Simulation summary

* NiZnP2 [P-3m1]: DFT (r2SCAN) formation energy with respect to competing phases 199 meV per atom, total density of states (TDOS) at EF 0.41 per eV per atom
* Ti₂ZnBaN₄ [P6₃22, no. 182]: DFT (r2SCAN) cell volume per atom 16.9 Å^3/atom